DFT results

tetragonal AgCsH2I4 [No. 97] was studied in DFT-PBEsol (remark: doubtful), where its hole effective mass m_h* harmonically averaged over directions equals 0.457 m₀.
AlPS4 [I-4] was studied in r2SCAN+D4 (remark: doubtful), where its hole effective mass m_h* harmonically averaged over directions equals 0.954 m₀.
Within DFT-PBEsol, rhombohedral Mg2Pb3S5 [No. 166] is found to have a hole effective mass m_h* harmonically averaged over directions of 0.262 m₀.
orthorhombic Cl4La4Se3Te [No. 42] was studied in HSE06+D3(BJ) (remark: doubtful: it relaxed to a cell whose proportions differ from the given one's by over 8%), where its hole effective mass m_h* harmonically averaged over directions equals 0.692 m₀, its ω_max(Γ) of the simulation cell equals 214.1 cm^-1 and its energy of mixing ΔE_mix (reference states: LaSeCl and LaTeCl, both in space group Pmmn) equals 18.36 meV/atom.
monoclinic MoS6SnW [No. 8] was studied in r2SCAN+D3(BJ) (remark: doubtful), where its hole effective mass m_h* harmonically averaged over directions equals 1.292 m₀.
Within TM, trigonal Al2Cd2Se5 [No. 164] (remark: doubtful) is found to have a hole effective mass m_h* harmonically averaged over directions of 0.702 m₀.
Within vdW-DF3-opt1, Mg4S2SeTe [Pm] (remark: doubtful) is found to have a hole effective mass m_h* harmonically averaged over directions of 0.542 m₀.
tetragonal ordered Cs0.5Rb0.5Au [No. 123] was studied in r2SCAN+D3(BJ), where its hole effective mass m_h* harmonically averaged over directions equals 0.170 m₀.
triclinic Cd3Hg2Se6Zn [No. 1] was studied in DFT (r2SCAN), where its hole effective mass m_h* harmonically averaged over directions equals 0.142 m₀, its ω_max(Γ) of the simulation cell equals 198.7 cm^-1 and its energy of mixing ΔE_mix (reference states: HgZn2Se3 and HgCd2Se3, both in space group Cc) equals 3.897 meV/atom.
orthorhombic Hg2PbTe4Zn [No. 25] was studied in DFT (r2SCAN), where its hole effective mass m_h* harmonically averaged over directions equals 0.666 m₀.
Al2B4N5As [R3] was studied in N12, where its hole effective mass m_h* harmonically averaged over directions equals 1.240 m₀.
cubic PPdY [No. 216] was studied in TPSS, where its hole effective mass m_h* harmonically averaged over directions equals 0.143 m₀.
rhombohedral LiS2Y [No. 160] was studied in DFT (LDA), where its hole effective mass m_h* harmonically averaged over directions equals 0.603 m₀.
rhombohedral F6HgPd [No. 148] was studied in DFT (r2SCAN) (remark: doubtful), where its hole effective mass m_h* harmonically averaged over directions equals 3.075 m₀.
Within EV93, AcZn2PAs3N [Cm] is found to have a hole effective mass m_h* harmonically averaged over directions of 0.481 m₀.
Within DFT (r2SCAN), rhombohedral Al2CaO6Sn [No. 146] (remark: doubtful) is found to have a hole effective mass m_h* harmonically averaged over directions of 2.610 m₀.
tetragonal AuF6Ta [No. 132] was studied in DFT (r2SCAN) (remark: doubtful), where its hole effective mass m_h* harmonically averaged over directions equals 2.427 m₀.
monoclinic Ag2B2SeTe3 [No. 5] was studied in DFT-PBEsol, where its hole effective mass m_h* harmonically averaged over directions equals 0.189 m₀, its G_VRH equals 23.59 GPa, its E_Hill equals 62.79 GPa, its ω_max(Γ) of the simulation cell equals 556.4 cm^-1, its Voigt-Reuss-Hill Poisson ratio ν_VRH equals 0.331 and its longitudinal sound velocity v_l (polycrystalline) equals 3.762 km s⁻¹.
Within hybrid DFT (HSE06), Mg4Hg2Se4TeS [Cm] (remark: doubtful) is found to have a hole effective mass m_h* harmonically averaged over directions of 0.365 m₀.
tetragonal KRbS [No. 131] was studied in r2SCAN+rVV10, where its hole effective mass m_h* harmonically averaged over directions equals 2.663 m₀.
Within SCAN+rVV10, tetragonal BeHgMg2Te4 [No. 111] is found to have a hole effective mass m_h* harmonically averaged over directions of 0.278 m₀ and an energy of mixing ΔE_mix (reference states: Be3HgTe4 and Mg3HgTe4, both in space group P-43m) of 15.89 meV/atom.
Within optB88-vdW, monoclinic In2N5Sc2Y [No. 8] is found to have a hole effective mass m_h* harmonically averaged over directions of 0.535 m₀.
rhombohedral Cd2Mg3STe4 [No. 160] was studied in DFT-PBEsol, where its hole effective mass m_h* harmonically averaged over directions equals 0.335 m₀, its G_VRH equals 12.64 GPa, its E_Hill equals 34.32 GPa, its elastic stiffness coefficient c11 equals 60.63 GPa and its elastic stiffness coefficient c12 equals 30.74 GPa.
Within mBJ, rhombohedral HgO6Sn2Zn [No. 146] is found to have a hole effective mass m_h* harmonically averaged over directions of 1.885 m₀.
hexagonal CsKPdSi2 [No. 187] was studied in DFT-PBEsol (remark: doubtful), where its hole effective mass m_h* harmonically averaged over directions equals 0.688 m₀.
Within r2SCAN+D3(BJ)-ATM, rhombohedral GaO3Sc [No. 155] (remark: doubtful) is found to have a hole effective mass m_h* harmonically averaged over directions of 1.419 m₀.
Within DFT-PBEsol, rhombohedral Na3S3SeV [No. 160] (remark: doubtful) is found to have a hole effective mass m_h* harmonically averaged over directions of 4.798 m₀.
orthorhombic BaLa2MgO5 [No. 71] was studied in DFT-PBEsol, where its hole effective mass m_h* harmonically averaged over directions equals 2.079 m₀, its G_VRH equals 55.08 GPa, its E_Hill equals 142.7 GPa, its Voigt-Reuss-Hill Poisson ratio ν_VRH equals 0.295 and its longitudinal sound velocity v_l (polycrystalline) equals 5.490 km s⁻¹.
ScY2Ga2N5 [R3m] was studied in mBEEF (remark: doubtful), where its hole effective mass m_h* harmonically averaged over directions equals 0.682 m₀.
tetragonal ClLiORb2 [No. 123] was studied in DFT (LDA) (remark: doubtful), where its hole effective mass m_h* harmonically averaged over directions equals 1.370 m₀.
monoclinic ordered K2S0.5Se0.5 [No. 12] was studied in DFT (LDA) (remark: doubtful), where its hole effective mass m_h* harmonically averaged over directions equals 1.004 m₀.
trigonal BaNa2O2 [No. 164] was studied in BEEF-vdW (remark: doubtful), where its hole effective mass m_h* harmonically averaged over directions equals 2.397 m₀.